[r²SCAN+rVV10] cubic SnSe in F-43m: energy relative to the Pnma structure = 385.4 meV/atom
[PET-OMat-S (machine-learned potential)] rhombohedral ThGa in R-3m (remark: doubtful: it relaxed to a cell whose proportions differ from the given one's by over 8%): energy relative to the Pnma structure = 249.9 meV/atom
[GGA-PBEsol] hexagonal AgTe in P6_3/mmc (remark: doubtful: it includes the strain energy of another functional's geometry): energy relative to the Pnma structure = -5.72 meV/atom
[PET-OMat-S (machine-learned potential)] orthorhombic CaCo2O4 in Cmcm: energy relative to the Pnma structure = 64.14 meV/atom